DFT results

amorphous In-Ga-Zn oxide (In:Ga:Zn = 2:2:1), O atom (bonded to 1 In and 2 Ga; 3.73 Å from the defect) at interstitial H (charge -1; as a hydroxyl; nearest metals Zn at 2.4 Å, Ga at 2.5 Å, In at 2.5 Å, In at 3.0 Å and Ga at 3.2 Å)
functional: r²SCAN
remark: not checked against measurements; a learned potential made the glass; it may ionize in a larger cell; metals trap two of the electrons, and in HSE06 such forms are almost never as stable as charge +1; without the cell's charged background, about 0.2 eV higher per unit of positive charge; with the core hole its sign may differ
initial-state contribution to the O 1s binding energy shift from the average over O atoms in the defect-free film: 0.07 eV
initial-state oxygen 1s core-electron binding energy minus that of the same atom without the defect: -0.09 eV